Ti4NbRu5 (P4/mmm) | r²SCAN | unscreened Drude plasma energy: 3.93 eV | lowest principal unscreened plasma frequency: 2.95 eV | lowest plasmon excitation energy: 10.93 eV | solar absorptance of an opaque sample: 42 % | luminous transmittance of a 10 nm thick film: 11 % | hyperbolic bandwidth: 0.00 eV
Ti2C (Fd-3m) | r²SCAN | unscreened Drude plasma energy: 2.65 eV | lowest plasmon excitation energy: 17.40 eV | plasmonic FOM (−Re ε/Im ε) at 633 nm: 0.22 | solar absorptance of an opaque sample: 46 % | luminous transmittance of a 10 nm thick film: 35 % | mean ε2 over 800–2500 nm (interband only, no Drude term): 39
Ti3Ru4Zn (P4/mmm) | r²SCAN | unscreened Drude plasma energy: 4.91 eV | lowest principal unscreened plasma frequency: 4.83 eV | lowest plasmon excitation energy: 11.42 eV | solar absorptance of an opaque sample: 44 % | luminous transmittance of a 10 nm thick film: 12 % | hyperbolic bandwidth: 0.00 eV
BaPd2Sn2 (P21/m) | r²SCAN | unscreened Drude plasma energy: 4.10 eV | lowest principal unscreened plasma frequency: 3.06 eV | lowest plasmon excitation energy: 11.09 eV | plasmonic FOM (−Re ε/Im ε) at 633 nm: 0.92 | solar absorptance of an opaque sample: 37 % | luminous transmittance of a 10 nm thick film: 43 %
AgCo3Pd2Se8 (R3m) | r²SCAN | unscreened Drude plasma energy: 2.57 eV | lowest principal unscreened plasma frequency: 2.41 eV | lowest plasmon excitation energy: 19.79 eV | solar absorptance of an opaque sample: 51 % | luminous transmittance of a 10 nm thick film: 28 % | hyperbolic bandwidth: 0.00 eV
Sc6CO3N2 (C2/m) | r²SCAN | unscreened Drude plasma energy: 5.06 eV | lowest principal unscreened plasma frequency: 4.78 eV | lowest plasmon excitation energy: 1.97 eV | transparency bandwidth above the plasmon resonance: 0.63 eV | plasmonic FOM (−Re ε/Im ε) at 633 nm: 0.07 | solar absorptance of an opaque sample: 46 %
NbRhGa2 (P4/mmm) | r²SCAN | unscreened Drude plasma energy: 5.16 eV | lowest principal unscreened plasma frequency: 5.03 eV | lowest plasmon excitation energy: 18.64 eV | plasmonic FOM (−Re ε/Im ε) at 633 nm: 0.03 | solar absorptance of an opaque sample: 41 % | luminous transmittance of a 10 nm thick film: 25 %
Y4Ir2Zn (R-3m) | r²SCAN | unscreened Drude plasma energy: 4.14 eV | lowest principal unscreened plasma frequency: 4.05 eV | lowest plasmon excitation energy: 12.08 eV | solar absorptance of an opaque sample: 48 % | luminous transmittance of a 10 nm thick film: 39 % | hyperbolic bandwidth: 0.00 eV
Mg6RuTe2 (P-62m) | r²SCAN | unscreened Drude plasma energy: 1.72 eV | lowest plasmon excitation energy: 13.72 eV | solar absorptance of an opaque sample: 58 % | luminous transmittance of a 10 nm thick film: 25 % | hyperbolic bandwidth: 0.00 eV | mean ε2 over 800–2500 nm (interband only, no Drude term): 5.6
Sc5HfNi6 (Immm) | r²SCAN | unscreened Drude plasma energy: 5.67 eV | lowest principal unscreened plasma frequency: 5.32 eV | lowest plasmon excitation energy: 13.52 eV | solar absorptance of an opaque sample: 42 % | luminous transmittance of a 10 nm thick film: 46 % | hyperbolic bandwidth: 0.00 eV
W5RuIr4 (P4/mmm) | r²SCAN | unscreened Drude plasma energy: 6.88 eV | lowest principal unscreened plasma frequency: 4.97 eV | lowest plasmon excitation energy: 14.49 eV | solar absorptance of an opaque sample: 37 % | luminous transmittance of a 10 nm thick film: 14 % | hyperbolic bandwidth: 0.00 eV
Nb3Sb (Pm-3n) | r²SCAN | unscreened Drude plasma energy: 2.43 eV | lowest plasmon excitation energy: 20.69 eV | solar absorptance of an opaque sample: 40 % | luminous transmittance of a 10 nm thick film: 14 % | mean ε2 over 800–2500 nm (interband only, no Drude term): 50
Ti6VIr5 (Cmmm) | r²SCAN | unscreened Drude plasma energy: 4.08 eV | lowest principal unscreened plasma frequency: 2.94 eV | lowest plasmon excitation energy: 13.24 eV | plasmonic FOM (−Re ε/Im ε) at 633 nm: 0.08 | solar absorptance of an opaque sample: 40 % | luminous transmittance of a 10 nm thick film: 18 %
Ti8C4Bi (C2/m) | r²SCAN | unscreened Drude plasma energy: 2.63 eV | lowest principal unscreened plasma frequency: 1.90 eV | lowest plasmon excitation energy: 15.94 eV | solar absorptance of an opaque sample: 48 % | luminous transmittance of a 10 nm thick film: 33 % | hyperbolic bandwidth: 0.00 eV
Ni3In2Sn (P6/mmm) | r²SCAN | unscreened Drude plasma energy: 5.13 eV | lowest principal unscreened plasma frequency: 3.72 eV | lowest plasmon excitation energy: 12.62 eV | plasmonic FOM (−Re ε/Im ε) at 633 nm: 0.50 | solar absorptance of an opaque sample: 38 % | luminous transmittance of a 10 nm thick film: 39 %
SrPdZn2 (R3m) | r²SCAN | unscreened Drude plasma energy: 5.67 eV | lowest principal unscreened plasma frequency: 3.32 eV | lowest plasmon excitation energy: 6.84 eV | plasmonic FOM (−Re ε/Im ε) at 633 nm: 1.8 | solar absorptance of an opaque sample: 29 % | luminous transmittance of a 10 nm thick film: 55 %
CaPdAuGa2 (P4/nmm) | r²SCAN | unscreened Drude plasma energy: 4.73 eV | lowest principal unscreened plasma frequency: 3.15 eV | lowest plasmon excitation energy: 11.98 eV | plasmonic FOM (−Re ε/Im ε) at 633 nm: 0.89 | solar absorptance of an opaque sample: 30 % | luminous transmittance of a 10 nm thick film: 31 %
CaYSc2 (P4mm) | r²SCAN | unscreened Drude plasma energy: 1.91 eV | lowest principal unscreened plasma frequency: 1.27 eV | lowest plasmon excitation energy: 11.51 eV | plasmonic FOM (−Re ε/Im ε) at 633 nm: 0.35 | solar absorptance of an opaque sample: 43 % | luminous transmittance of a 10 nm thick film: 35 %
Y3Pt8In (R3m) | r²SCAN | unscreened Drude plasma energy: 3.13 eV | lowest principal unscreened plasma frequency: 3.02 eV | lowest plasmon excitation energy: 12.54 eV | solar absorptance of an opaque sample: 42 % | luminous transmittance of a 10 nm thick film: 15 % | hyperbolic bandwidth: 0.00 eV
Pd4Cu3Au2 (C2/m) | r²SCAN | unscreened Drude plasma energy: 5.14 eV | lowest principal unscreened plasma frequency: 4.86 eV | plasmonic FOM (−Re ε/Im ε) at 633 nm: 0.50 | solar absorptance of an opaque sample: 34 % | luminous transmittance of a 10 nm thick film: 28 % | hyperbolic bandwidth: 0.00 eV
Ca2Pt3Ge4 (Cmce) | r²SCAN | unscreened Drude plasma energy: 3.66 eV | lowest principal unscreened plasma frequency: 3.38 eV | lowest plasmon excitation energy: 14.70 eV | plasmonic FOM (−Re ε/Im ε) at 633 nm: 0.23 | solar absorptance of an opaque sample: 39 % | luminous transmittance of a 10 nm thick film: 26 %
YPtAu2 (I-4m2) | r²SCAN | unscreened Drude plasma energy: 4.86 eV | lowest plasmon excitation energy: 12.08 eV | solar absorptance of an opaque sample: 46 % | luminous transmittance of a 10 nm thick film: 22 % | hyperbolic bandwidth: 0.00 eV | mean ε2 over 800–2500 nm (interband only, no Drude term): 17
NbMoZn4 (F-43m) | r²SCAN | unscreened Drude plasma energy: 3.54 eV | lowest plasmon excitation energy: 16.27 eV | solar absorptance of an opaque sample: 44 % | luminous transmittance of a 10 nm thick film: 17 % | mean ε2 over 800–2500 nm (interband only, no Drude term): 32
YMg3Cu3 (P63/m) | r²SCAN | unscreened Drude plasma energy: 4.24 eV | lowest principal unscreened plasma frequency: 3.77 eV | lowest plasmon excitation energy: 11.92 eV | plasmonic FOM (−Re ε/Im ε) at 633 nm: 0.98 | solar absorptance of an opaque sample: 27 % | luminous transmittance of a 10 nm thick film: 27 %